Compound  Case  Theory  Distance from the Cd atom to its nearest neighbour, O (charge +1) [Å]  Displacement of the Cd atom from the lattice site (charge +1) [Å]  Distance from the Cd atom to its nearest neighbour, O (charge -1) [Å]  Displacement of the Cd atom from the lattice site (charge -1) [Å]  Distance from the Cd atom to its nearest neighbour, O (charge -2) [Å]  Displacement of the Cd atom from the lattice site (charge -2) [Å]
wurtzite BeO  Cd-on-Be substitution  DFT (r2SCAN)  2.01  0.09  2.12  0.06  2.19  0.12